Simulation summary

Compound  Symmetry  System  Functional  Remark  Result
WC  P-6m2  gallium diffusing interstitially  PBEsol on r2SCAN geometries  not checked against measurements  migration barrier (within the (001) plane) 1.89 eV; upper bound on the migration barrier (in all three dimensions) 5.59 eV; solution energy at the highest saddle (against bulk Ga) 9.94 eV
dimer-reconstructed Ge(100)-(2×1) surface, each dimer atom capped by one H, after uptake of 0.8 HCl nm⁻²  -  1.28 nm² cell  r2SCAN+rVV10  a rebuilt layer, which a real surface needn't reach  mean Bader charge before the modification (surface Ge bonded to 1 Cl of the added atoms) 0.31 e; mean Bader charge after the modification (surface Ge bonded to 1 Cl of the added atoms) 0.46 e; mean length of the intact back bonds to Ge before the modification (surface Ge bonded to 1 Cl of the added atoms) 2.463 Å; mean length of the intact back bonds to Ge after the modification (surface Ge bonded to 1 Cl of the added atoms) 2.471 Å
AlIr  Pm-3m  N at a vacancy of Ir near Ir on Al's site  DFT (r2SCAN)  not checked against measurements; may not be converged with the cell's size  formation energy relative to that of interstitial N next to a vacancy of Al -0.93 eV
elementary step Al(Me-amd)(C$_2$H$_5$)$_2$* → Al(C$_2$H$_5$)$_2$* + Me-amd* on the Al-terminated NiAl(100) surface  -  Me-amd: N,N'-dimethylacetamidinate  rev-vdW-DF2  this method missed its lab check; a bond is so stretched that an adsorbate may be little more than its pieces  activation barrier from the adsorbed reactant 0.79 eV
the gas-phase protolysis SnCl4 + PH3 → Sn(PH2)Cl3 + HCl  -  -  transition-state theory with Eckart tunneling on PW6B95-D3(BJ)//ωB97X-D3(BJ)  the same calculation in ωB97M-V missed its lab check on rates  log10 of the rate constant in cm³ molecule⁻¹ s⁻¹ (100 °C, high-pressure limit) -28.1; log10 of the rate constant in cm³ molecule⁻¹ s⁻¹ (200 °C, high-pressure limit) -24.9; log10 of the rate constant in cm³ molecule⁻¹ s⁻¹ (300 °C, high-pressure limit) -22.7; log10 of the rate constant in cm³ molecule⁻¹ s⁻¹ (400 °C, high-pressure limit) -21.1
(101) surface of α-cristobalite SiO$_2$ with 4.9 Q³ silanols per nm²  -  reaction Zn-O-H* + Zr(NMe2)4 → Zn-O-Zr(NMe2)3* + HNMe2 (next cycle's ligand exchange; following O-H* + ZnMe2 → O-ZnMe* + CH4 and then O-ZnMe* + H2O → O-Zn(OH)* + CH4; the grafted Zn is bonded to one O and one OH of the surface), 1.63 nm² cell  HSE06-D3(BJ)//r2SCAN+rVV10  not checked against measurements  adsorption energy before reaction (negative if bound) -1.89 eV; reaction energy (from the separated reactants to the separated products) -1.60 eV; reaction energy (from the separated reactants to the adsorbed products, before desorption) -2.84 eV; desorption energy of the gaseous product 1.24 eV
a-In-Ga-O (cation ratio In:Ga = 1:5)  -  In atom (with a share of the trapped electrons; neighbours O at 2.12, 2.13, 2.13 and 2.51 Å; nearest metal Ga at 2.53 Å; 3.01 Å from the defect) at interstitial H (charge -1; as a hydroxyl; nearest metals Ga at 2.2 Å, Ga at 2.4 Å, In at 2.7 Å, In at 3.0 Å and Ga at 3.2 Å)  LAK on r2SCAN geometries  such values missed their lab check, which had only other elements; a learned potential made the glass; metals trap two of the electrons, and in HSE06 such forms are almost never as stable as charge +1; includes a lasting rearrangement of the glass  quadrupole coupling C_Q of ¹¹⁵In -301 MHz; field-gradient asymmetry η 0.24
CH3COOH(ads) on clean Cu(110)  -  coverage 0.93 per nm², intact  r2SCAN+rVV10  -  shortest bond from adsorbate O to surface Cu 2.01 Å; largest change in C-O bond length on adsorption -0.038 Å; largest change in O-H bond length on adsorption 0.025 Å; largest change in C-C bond length on adsorption -0.007 Å
bare anatase TiO2(101)  -  ordered monolayer of the carboxylic acid C12H25NO2 (R-COOH → RCOO* + H*, R = 11-aminoundecyl, H* on a surface anion), 3.45 molecules per nm², 2 per cell  optB88-vdW on rev-vdW-DF2 geometries  not checked against measurements  reaction energy per molecule (from the uncoated surface and the gas, negative if favourable) -2.69 eV
RuAl(110) with 1.0 F per nm² on its terrace  -  etch step *Ru + *F → RuF(g) (the Ru is an adatom, and takes F from the terrace), 1.00 nm² cell  RPBE//r2SCAN+rVV10  not checked against measurements; its electronic state is in doubt; r2SCAN+rVV10's magnetism here may be an artefact  reaction energy (to the adsorbed products, before desorption) -0.54 eV
bare hexagonal La2O3(0001)  -  surface O atom (bonded to 4 La; 0.7 Å below the adsorbate-free surface's top heavy atom) beside reacted SiHMe3 (split into C3H9Si (on O) and H (on La)), coverage 0.83 per nm²  r2SCAN ΔSCF on r2SCAN+rVV10 geometries  its lab check passed, but had no case like this; the substrate's O line converged slowly; other products may be lower  initial-state part of the O 1s shift (relative to the substrate's own line) -0.14 eV
gaseous AgC5F6HN2, the monomer of Ag3(C5HF6N2)3 (C5HF6N2 has SMILES FC(F)(F)c1cc(C(F)(F)F)[n-]n1)  -  from the crystal with space group P-1, 2 formula units per primitive cell, an ordered model of a disordered crystal  rev-vdW-DF2  -  dipole moment 6.84 D; lowest harmonic wavenumber 12 cm-1